Computed values

Calculations on ZrNbCGe (space group P$\bar{3}$m1) with PBEsol yield an elastic constant C33 of 287.4 GPa, an elastic constant C44 of 144.6 GPa, a Poisson's ratio (Hill average) of 0.257, a longitudinal speed of sound in a polycrystal of 6.558 km/s, a transverse speed of sound in a polycrystal of 3.752 km/s and an elastic Debye temperature of 502.6 K.

With HSE06, we obtain for the La-Ag-Al compound LaAg$_2$Al$_2$ (space group I4/mmm) a density of states within about 0.2 eV of the Fermi level of 0.464 states/eV per atom.

Calculations on a neutral chromium vacancy defect (VCr) in TiCrC (titanium chromium carbide) (space group R3m) (36-atom simulation cell, with respect to the elemental phases) with MS1 (remark: doubtful: it includes the strain energy of another functional's geometry) yield a defect formation energy of 1.70 eV.

Calculations on a strontium-for-rubidium substitution (SrRb) in RbCN$_5$O$_2$ (space group P1) (site fraction 1/4) with PBEsol (remark: doubtful: it relaxed to a cell whose proportions differ from the given one's by over 8%) yield a net spin moment of the cell of 1 μB and a largest spin moment on one atom of 0.124 μB.

With r2SCAN, we obtain for K2Cd2F2BrCl3 (space group Pm) a mean electron mass of 0.50 m_e.

With LDA, we obtain for a neutral W vacancy (next to 3 Se and 3 Te) in W2SSe2Te (space group P3m1) (24-atom cell, from the pure elements) (remark: doubtful: it includes the strain energy of another functional's geometry) a defect formation energy of 3.36 eV.

With PBEsol, we obtain for the (010) face of HfZrN$_2$ (hafnium zirconium nitride) (space group C2/m) (d$_{slab}$ = 6.3 Å) a surface energy of 2.79 J/m2.

When Cd0.4Zn0.6Te (alloy, zinc blende, F-43m) is measured, the optical gap is 1.7 eV (film, direct; thermally evaporated, annealed at 400 C in Ar, UV-VIS-NIR spectroscopy). Calculations on a selenium-for-tellurium substitution (SeTe) (site 4 of 5) in Cd$_2$Zn$_3$Te$_5$ (cadmium zinc telluride) (space group R3m) (site fraction 1/20) with LDA yield a computed widest gap near the Fermi level of 0.539 eV and a computed gap between filled and empty levels of 0.539 eV.